We ran r2SCAN meta-GGA on Mg3Zn5Ga6 (Pmmn) and found that its Zn-3d N(EF) per eV per Zn atom is 0.012, its Ga-4s N(EF) per eV per Ga atom is 0.089 and its Ga-4p N(EF) per eV per Ga atom is 0.36. When MgZrAl (P-62m) is calculated with r2SCAN meta-GGA, the unscreened Drude plasma frequency ħω_p is 2.55 eV, the minimum unscreened plasma energy over polarizations is 1.28 eV, the lowest plasmon energy is 15.04 eV, the solar absorptivity of the opaque material is 43 %, the fraction of daylight transmitted by a 10-nm-thick film is 20 % and the bandwidth of hyperbolic dispersion is 0.00 eV. We ran HSE06 hybrid DFT on AgCrTiS4 (P2) and found that its calculated Eg (direct) is 1.19 eV. We ran r2SCAN meta-GGA on NiFe2Se4 (C2/m) and found that its largest sphere-integrated spin magnetisation is 3.35 μ_B. When NbS2 (R-3m) is calculated with r2SCAN+rVV10, the ε′(633 nm) is -0.83 and the dielectric loss factor ε″ at 633 nm wavelength is 5.8. We ran r2SCAN meta-GGA on Pd2Au (I4/mmm) and found that its mean Bader basin volume V_Bader of Pd is 15.1 Å3 and its mean Bader basin volume V_Bader of Au is 17.0 Å3. When Y5Ag2Te (I4/mcm) is calculated with r2SCAN meta-GGA, the shear elastic modulus is 25.9 GPa, the Young's modulus is 67.8 GPa, the Poisson's ratio is 0.31, the D_calc is 6.04 g/cc, the bulk modulus −V(∂P/∂V) is 58.8 GPa and the universal anisotropic index is 0.53. We ran r2SCAN+U on Mg7FeSi4O16 (P-1) and found that its energy above the convex hull is 1 meV atom⁻¹ and its D_calc is 3.38 g/cc. We ran r2SCAN meta-GGA on SrPd2GaGe (P4/nmm) and found that its abs(CQ) for Ga is 11.8 MHz and its highest NQR transition frequency for Ga is 5.88 MHz. When Cu2Au2Zn7 (C2/m) is calculated with r2SCAN meta-GGA, the product of resistivity and electron mean free path along the least favourable axis is 14.3 ×10⁻¹⁶ Ω m². When Rb2MgFeH6 (P-3m1) is calculated with r2SCAN meta-GGA, the bandgap (r2SCAN, SOC not included) is 1.98 eV. We ran r2SCAN meta-GGA on Mg4Au3Sn (R-3m) and found that its ε2^inter(3 eV) is 4.3 and its ε2^inter(5 eV) is 3.4. When C12H20N10O6Zn (P-1) is calculated with r2SCAN meta-GGA, the bandgap (r2SCAN, SOC not included) is 3.70 eV. When AgPdBr3 (P-1) is calculated with r2SCAN+rVV10, the effective mass of electrons is 3.20 m0. When NaLi6IrO6 (C2/m) is calculated with r2SCAN shifted to the HSE06 gap, the refractive index (589 nm, 6° from c) is 0.08, the refractive index at 589 nm for light polarized at 40° to b is 1.33 and the refractive index at 589 nm in a direction 40° from the a axis is 2.70. We ran r2SCAN shifted to the HSE06 gap on Sr3AlSbO7 (I4mm) and found that its direct optical absorption onset E_onset at 1 μm⁻¹ is 3.53 eV, its calculated absorption onset energy minus bandgap is 0.67 eV, its direct optical absorption onset E_onset at 10 μm⁻¹ is 6.22 eV, its α_direct at λ = 589 nm is 0.00 per μm and its ideal solar cell efficiency η (thickness L = 0.5 μm, direct absorption) is 0.8 %. We ran r2SCAN meta-GGA on TlPd(SO4)2 (P-1) and found that its zz component of the Tl electric-field-gradient tensor in its principal axis system is 6.66 ×10²¹ V/m², its EFG asymmetry (Tl) is 0.18, its zz component of the S electric-field-gradient tensor in its principal axis system is -2.61 ×10²¹ V/m², its EFG asymmetry (S) is 0.82, its abs(CQ) for S is 4.38 MHz and its highest NQR transition frequency for S is 2.42 MHz. When La2Cu4Ga3Sn (P-4m2) is calculated with r2SCAN meta-GGA, the K0 is 91 GPa. When ScZrFe2Si2C (Cm) is calculated with r2SCAN meta-GGA, the zz component of the Sc electric-field-gradient tensor in its principal axis system is 0.59 ×10²¹ V/m², the EFG asymmetry (Sc) is 0.36, the abs(CQ) for Sc is 3.16 MHz, the highest NQR transition frequency for Sc is 0.668 MHz, the zz component of the Zr electric-field-gradient tensor in its principal axis system is 1.64 ×10²¹ V/m² and the EFG asymmetry (Zr) is 0.22. We ran r2SCAN meta-GGA on Cu2Zn3 (Fdd2) and found that its 3d-projected electron count per Cu site in the occupied bands is 9.8, its Cu 3d-band center vs. EF (occupied states) is -3.71 eV, its 3d-projected electron count per Zn site in the occupied bands is 10 and its Zn 3d-band center vs. EF (occupied states) is -8.13 eV. When Zr2FeGa8 (P4/mmm) is calculated with r2SCAN meta-GGA, the shortest Fe–Ga bond length is 2.43 angstrom, the dNN(Ga–Ga) is 2.61 angstrom and the shortest Zr–Ga bond length is 2.88 angstrom. We ran r2SCAN meta-GGA on SrYIr4 (F-43m) and found that its ωp is 3.40 eV, its RMS Fermi velocity is 2.86 ×10⁵ m/s and its ρ0 × λ is 13.7 ×10⁻¹⁶ Ω m². We ran r2SCAN meta-GGA on Li2PbIrO6 (R3) and found that its ab-plane effective electron mass is 1.6 m0 and its effective electron mass in the c direction is 1.5 m0. When BiCrO3 (R3c) is calculated with r2SCAN+U, the zz component of the Bi electric-field-gradient tensor in its principal axis system is -19.1 ×10²¹ V/m², the EFG asymmetry (Bi) is 0.00, the abs(CQ) for Bi is 195 MHz, the highest NQR transition frequency for Bi is 32.4 MHz, the zz component of the Cr electric-field-gradient tensor in its principal axis system is 0.47 ×10²¹ V/m² and the EFG asymmetry (Cr) is 0.00.